Simulation summary

## MgZnSe2 (space group P-4m2, tetragonal), Zn-site P (P(Zn)), chemically ordered alloy
G₀W₀@r²SCAN + r²SCAN+rVV10 relaxation energies results
remark: the host's gap may be too narrow; not converged with the cell's size; not checked against measurements
transition level above valence band (+1/0): 2.08 eV
transition level above valence band (0/-1): 2.65 eV

## wurtzite AlN (space group P63mc, hexagonal), N-site Sb (Sb(N)), spin-polarized, total moment 2 μB at charge state +2 and 1 μB at charge state +1
hybrid DFT (HSE06) results
remark: the spin is unsure
transition level above valence band (+2/+1): 1.39 eV
transition level below conduction band (+2/+1): 4.20 eV

## zinc-blende InSb (space group F-43m), interstitial C
r²SCAN+rVV10 with HSE06 band edges results
remark: an unsure finite-size correction; a lower state may be missing; spin-orbit coupling matters here, and is left out; this method missed its lab check
transition level above valence band (+1/0): 0.30 eV
transition level below conduction band (+1/0): 0.07 eV

## ferroelectric orthorhombic HfO2, C–Sr complex (C(O)–Sr(Hf)), lowest-energy structure taken separately for each charge
hybrid DFT (HSE06) results
remark: not checked against measurements
transition level above valence band (0/-1): 3.39 eV
pressure coefficient of the transition level's height above the valence band (0/-1): 17 meV/GPa
pressure coefficient of the transition level's depth below the conduction band (0/-1): -8 meV/GPa

## zinc-blende AlP (space group F-43m), Pd on Al's site
r²SCAN with HSE06 band edges results
remark: less sure for a partly filled d or f shell; a charge may not be stable
transition level above valence band (-1/-2): 2.10 eV
transition level below conduction band (-1/-2): 0.18 eV

## monoclinic ZrO2, Zr-site Fe (Fe(Zr)), spin-polarized, total moment 5 μB at charge state -1 and 4 μB at charge state -2
hybrid DFT (HSE06) results
transition level above valence band (-1/-2): 3.44 eV
transition level below conduction band (-1/-2): 1.85 eV

## β-Ga2O3 (space group C2/m), Mo on Ga's site, on the Ga site with 6 O neighbours at a mean 2.00 Å, net spin 2 μB at charge +1 and 3 μB at charge 0
DD-r²SCAN results
transition level above valence band (+1/0): 3.63 eV
transition level below conduction band (+1/0): 1.91 eV

## InAl3As4 (space group P-43m), Cd on In's site, an ordered alloy
r²SCAN with HSE06 band edges results
remark: may be too deep; only probably shallow; this method missed its lab check
transition level above valence band (0/-1): 0.18 eV
transition level below conduction band (0/-1): 1.97 eV

## rock-salt PbSe (space group Fm-3m), K on Pb's site
DD-RSH-CAM + a hydrogenic model with r²SCAN's band mass results
remark: spin-orbit coupling matters here, and is left out; this method missed its lab check
transition level above valence band (0/-1): 0.00 eV
transition level below conduction band (0/-1): 0.54 eV

## fluorite CeO2, Ce-site Pt (Pt(Ce))
DD-RSH-CAM results
remark: spin-orbit coupling matters here, and is left out; less sure for a partly filled d or f shell; r2SCAN misplaces the host's 4f levels
transition level above valence band (+2/0): 2.06 eV
transition level below conduction band (+2/0): 3.08 eV
transition level above valence band (0/-2): 2.14 eV
transition level below conduction band (0/-2): 2.99 eV

## HfZrO4 (space group Pc, monoclinic), Hf-site Rh (Rh(Hf)), spin-polarized, total moment 0 μB at charge state -1 and 1 μB at charge state -2
DD-r²SCAN results
transition level above valence band (-1/-2): 3.84 eV
transition level below conduction band (-1/-2): 2.49 eV

## galena (PbS), W interstitial (W(i))
hybrid DFT (HSE06) results
remark: a lower state may be missing; spin-orbit coupling matters here, and is left out; less sure for a partly filled d or f shell; a charge may not be stable; an unsure finite-size correction; this method missed its lab check
transition level above valence band (+5/+4): 0.08 eV
transition level below conduction band (+5/+4): 0.72 eV

## rhombohedral BaTiO3 (space group R3m), interstitial Co
hybrid DFT (HSE06) results
remark: a lower state may be missing; less sure for a partly filled d or f shell; the host's gap is unsure; this method missed its lab check
transition level above valence band (+3/+2): 1.84 eV
transition level below conduction band (+3/+2): 2.32 eV
transition level above valence band (+2/+1): 3.14 eV
transition level below conduction band (+2/+1): 1.02 eV

## Pb2ZrTiO6 (space group R3m, rhombohedral), Fe interstitial (Fe(i))
r²SCAN with HSE06 band edges results
remark: a lower state may be missing; less sure for a partly filled d or f shell; the host's gap is unsure
transition level above valence band (+4/+3): 1.28 eV
transition level below conduction band (+4/+3): 2.60 eV
transition level above valence band (+3/+2): 2.04 eV
transition level below conduction band (+3/+2): 1.84 eV
transition level above valence band (+2/+1): 2.69 eV
transition level below conduction band (+2/+1): 1.19 eV

## single chlorine atom adsorbed on a suspended BiOCl monolayer
dielectric-dependent range-separated hybrid r²SCAN results
remark: the same atoms are lower as another defect; such values missed their lab check
transition level above valence band (+1/0): 0.89 eV
transition level below conduction band (+1/0): 4.04 eV
transition level relative to the vacuum level (+1/0): -7.92 eV

## bixbyite In2O3, O-site Se (Se(O)), net spin moment: 1 μB for charge +3, 0 μB for charge +2, metastable defect configuration for charge +3
DFT (r2SCAN) results
remark: it has rearranged away from the named sites; one charge is never the lowest (negative U); one charge would lose its carrier to a band; the host itself traps this carrier about as well; this method missed its lab check
transition level above valence band (+3/+2): -0.50 eV
transition level below conduction band (+3/+2): 2.17 eV